First-principles data

crystal  symmetry  case  method  remark  γ<sub>surf</sub> [J/m²]
(010) PdNiTe surface  Pnma  5.6 Å thick  DFT (LDA)  doubtful: it includes the strain energy of another functional's geometry  1.3
Hg  P63/mmc  (0001) surface, 13.3 Å film  DFT-PBEsol  -  0.3
(001) SrPtIn surface  P2<sub>1</sub>3  10.5 Å thick  DFT-HSE06  doubtful: it includes the strain energy of another functional's geometry  0.8
(110) Cs<sub>2</sub>RbScF<sub>6</sub> surface  Fm-3m  9.9 Å thick  DFT (LDA)  doubtful: it includes the strain energy of another functional's geometry  0.4